DFT results

Q: What does PBEsol give for substitutional vanadium on the hafnium site in HfZr₂Cu intermetallic (P4/mmm) (1 of 8 replaced)?
A: The DOS near EF (about ±0.4 eV) is 0.925 states/eV per atom.

Task: estimate the PET-MAD-S 1.6 (machine-learned potential) result for substitutional silicon on the indium site (Si_In) in CaZnIn intermetallic (Pnma) (1 of 8 replaced).
Answer: ΔE_sub 0.18 eV